Task: estimate the HSE06 hybrid DFT result for the point defect Mo_i in GaN (charge +2, spin 1, about Cs symmetry, nucleus: Mo with 6 N at 2.08 to 2.43 Å and 5 Ga at 2.31 to 2.69 Å, part of the defect and with the most spin) (remark: transition-metal guests' couplings missed their lab check; the orbital term is left out, and may be large).
Answer: ⁹⁵Mo Fermi-contact hyperfine constant 77.6 MHz and anisotropic ⁹⁵Mo hyperfine constant b (A∥ = a + 2b) -11.3 MHz